The reaction Al(SCH3)3* → Al(SCH3)3(g) at the added Al atom (originally bonded to 5 F) on α-AlF3 (01-12) surface with one additional AlF3 unit on it (surface unit cell of 1.92 nm²) was studied in r²SCAN+rVV10 (remark: not checked against measurements), where its desorption energy (E_des) of the etch product equals 3.73 eV.